First-principles data

Y/H co-substituted polar orthorhombic HfO₂, Y at 6.25% of the cation sublattice and H at 3.12% of the anion sublattice, zero external stress, one special quasi-random Hf₃₀Y₂O₆₂H₂ cell, domain-wall-free switching with interchange of the spacer and polar layers by PBEsol (remark: the same calculation in r2SCAN+rVV10 missed its lab check; another path to the same state is lower; real films switch at far lower fields) -> Ec,int from the path's maximum slope, forward direction 17.4 MV/cm, backward-switching intrinsic Ec, from the steepest gradient of the energy–polarization path 14.0 MV/cm
polar orthorhombic (Pca21) ZrO2 with Y on 9.38% of the cation sites and V on 9.38% of the cation sites, stress-free, one quasi-random Zr26Y3V3O64 cell, uniform polarization reversal through the tetragonal structure by PBEsol (remark: the same calculation in r2SCAN+rVV10 missed its lab check; the polar phase is strongly distorted; real films switch at far lower fields) -> Ec,int from the path's maximum slope, forward direction 9.5 MV/cm, backward-switching intrinsic Ec, from the steepest gradient of the energy–polarization path 8.3 MV/cm
polar orthorhombic Hf₀.₅Zr₀.₅O₂ (space group Pca2₁), (011)-oriented film at +1% epitaxial strain, biaxial, one Hf₁₆Zr₁₆O₆₄ special quasirandom structure, uniform switching through the Pbcm phase, oxygen ions passing through the cation planes by LDA (remark: the same calculation in r2SCAN+rVV10 missed its lab check; real films switch at far lower fields) -> Ec,int from the path's maximum slope, forward direction 16.3 MV/cm, backward-switching intrinsic Ec, from the steepest gradient of the energy–polarization path 16.6 MV/cm
polar orthorhombic (Pca21) Hf0.5Zr0.5O2 with Be on 3.12% of the cation sites and compensating vacancies on 1.56% of the O sites, (001) film at 0% biaxial strain, one quasi-random Zr16Hf15BeO63 cell, uniform polarization reversal through the tetragonal structure by LDA (remark: the same calculation in r2SCAN+rVV10 missed its lab check; the tetragonal structure is distorted; real films switch at far lower fields) -> Ec,int from the path's maximum slope, forward direction 11.2 MV/cm, backward-switching intrinsic Ec, from the steepest gradient of the energy–polarization path 8.9 MV/cm
Si-doped wurtzite Al₀.₇₅Sc₀.₂₅N with Si on 6.25% of cation sites and charge-compensating vacancies on 2.08% of cation sites, (0001) film, -2% biaxial strain, Al₃₂Sc₁₂Si₃N₄₈ SQS cell, homogeneous polarization switching via the h-BN-like structure by LDA (remark: the same calculation in r2SCAN+rVV10 missed its lab check; real films switch at far lower fields) -> Ec,int from the path's maximum slope, forward direction 32.4 MV/cm, backward-switching intrinsic Ec, from the steepest gradient of the energy–polarization path 33.7 MV/cm
polar orthorhombic (Pca21) Hf0.5Zr0.5O2 with Ti on 12.5% of the cation sites, (001) film at 0% biaxial strain, one quasi-random Hf14Zr14Ti4O64 cell, uniform polarization reversal through the tetragonal structure by r2SCAN+rVV10 (remark: this method missed its lab check; the tetragonal structure is distorted; real films switch at far lower fields) -> Ec,int from the path's maximum slope, forward direction 10.3 MV/cm, backward-switching intrinsic Ec, from the steepest gradient of the energy–polarization path 12.9 MV/cm
Pca2₁ Hf₀.₅Zr₀.₅O₂ with Ca on 3.12% and Ta on 6.25% of the cation sites, cell relaxed to zero stress, single Zr₁₅Hf₁₄Ta₂CaO₆₄ SQS, all units switched together through Pbcm, oxygen penetrating the cation planes by r2SCAN+rVV10 (remark: this method missed its lab check; real films switch at far lower fields) -> Ec,int from the path's maximum slope, forward direction 16.0 MV/cm, backward-switching intrinsic Ec, from the steepest gradient of the energy–polarization path 16.2 MV/cm
Y-doped ferroelectric HfO₂ (Pca21, 6.25% cation substitution, 1.56% of O sites vacant for charge compensation) with dopants filling adjacent (001) cation planes one after another, zero stress, Hf₃₀Y₂O₆₃ supercell, homogeneous switching with the polar and spacer layers exchanging roles by r2SCAN (remark: the same calculation in r2SCAN+rVV10 missed its lab check; another path to the same state is lower; real films switch at far lower fields) -> Ec,int from the path's maximum slope, forward direction 13.6 MV/cm, backward-switching intrinsic Ec, from the steepest gradient of the energy–polarization path 12.9 MV/cm